TiVS3Se (Cm) / optB88-vdW (remark: doubtful: it includes the strain energy of another functional's geometry) / ΔHf: -1.28 eV per atom
YInS₂ (R3̄m, No. 166) / TM / ΔHf: -1.48 eV per atom
VNbC (R3m, No. 160) / DFT-r2SCAN / ΔHf: -0.47 eV per atom
NbFeP (F4̄3m, No. 216) / RPA@r²SCAN / ΔHf: -0.63 eV per atom
K₃RbCl₄F₄ (Amm2, No. 38) / SevenNet-l3i5 (machine-learned potential) / ΔHf: -1.86 eV per atom
In₃PAs₂ (Cmc2₁, No. 36) / DFT-PBEsol / ΔHf: -0.19 eV per atom
BeMg₄SSe₄ (R3m, No. 160) / DFT-HSE06 / ΔHf: -1.29 eV per atom
LaSbO₄ (I4₁/a, No. 88) / rMS-RPBEl / ΔHf: -2.19 eV per atom
güggenite (MgCu₂O₃) / DFT-HSE06 / ΔHf: -1.16 eV per atom
AlIn₂GaS₂Se₄ (P1, No. 1) / DFT-PBEsol / ΔHf: -0.62 eV per atom
Hf₂CS (R3̄m, No. 166) / r²SCAN+SOC / ΔHf: -1.44 eV per atom
Al₂In₂P₃Sb (Pmm2, No. 25) / PET-OMat-S (machine-learned potential) / ΔHf: -0.30 eV per atom
Cd3ZnSe4 (I-42m) / DFT-r2SCAN / ΔHf: -0.78 eV per atom
SrAu2CuGe (Imm2) / DFT-HSE06 / ΔHf: -0.40 eV per atom
HfTi₃Zn₂ (P4mm, No. 99) / DFT-r2SCAN / ΔHf: -0.18 eV per atom
Ti3C2N (P-3m1) / RPA@r²SCAN (remark: doubtful: it includes the strain energy of another functional's geometry) / ΔHf: -1.23 eV per atom